Simulation summary

| crystal | symmetry | case | functional | remark | result | measured |
|---|---|---|---|---|---|---|
| SnGeSe2S2 | P2/m | - | optB88-vdW | - | energy of formation -0.33 eV per atom | - |
| Sr2Ca2Bi2O (100) | Imm2, no. 44 | 4.8-Å-thick slab | DFT (r2SCAN) | - | surface energy 0.61 J/m² | - |
| BiInAsSb | R3m, no. 160 | - | DFT (PBEsol) | - | lattice constant a 4.122 Å; lattice constant c 21.92 Å | - |
| Hf2ZrCN | R3m, no. 160 | - | DFT (r2SCAN) | - | volume 14.7 Å³ per atom | - |
| CsAsF6 (11-20) | R-3, no. 148 | 3.7-Å-thick slab | DFT (r2SCAN) | - | surface energy 0.11 J/m² | - |
| Ni | Fm-3m | - | DFT (r2SCAN) | - | density of states at the Fermi level 1.193 states/eV per atom; mean Fermi velocity 3.686 10⁵ m/s; spin polarisation near the Fermi level -76.87 %; largest spin moment on one atom 0.787 μB | ordered moment = 0.6 μB (fcc, for Ni, 0 K, neutron diffraction) |
| MgZn3O4 | R3m, no. 160 | neutral Zn interstitial (Zn(i)), relative to the pure elements, supercell of 32 atoms | DFT (PBE) | - | defect formation energy 3.76 eV | - |
| Bi4AsTe3SeBr | Cm, no. 8 | - | PBEsol+D3(BJ) | - | energy of formation -0.27 eV per atom | - |
| PtCoOSe | R3m, no. 160 | - | DFT (PBE) | doubtful: it includes the strain energy of another functional's geometry | energy of formation -0.18 eV per atom | - |
| NaBaPdH3 | P6_3/mmc, no. 194 | Sr at the Na position (Sr(Na)), substitution level 1/6 | DFT (PBE) | - | lattice constant a 6.046 Å; lattice constant c 6.399 Å; mean distance from the doped site to its 6 nearest neighbours 2.579 Å; change in volume per atom 1.789 % | - |
| laurionite-type HPbOBr (100) | - | 7.3-Å-thick slab | DFT (PBEsol) | - | ionization potential 6.50 eV | - |
| LuAl3 (0001) | P6_3/mmc, no. 194 | 4.6-Å-thick slab | DFT (r2SCAN) | - | work function 3.57 eV | - |